Computed values

Calculations on Pt2CuZn [Cmmm] with rSCAN yield an average volume per atom of 13.8 Å³/atom.